AM05 run on Ga2 In1 Mn2 (space group #65) (remark: not the ground state) finished: calculated band gap = 0.00 eV